Computed values

Crystal  Symmetry  Method  Result
Y3Ge2S  Immm  DFT (r2SCAN)  real relative permittivity (n² − k²) at 633 nm 1.3; imaginary part of the dielectric function at 633 nm 9.2
Fe2CrSe4  P-1  DFT (r2SCAN)  average Fe Bader charge 1.02 e; average Cr Bader charge 1.25 e; average Se Bader charge -0.82 e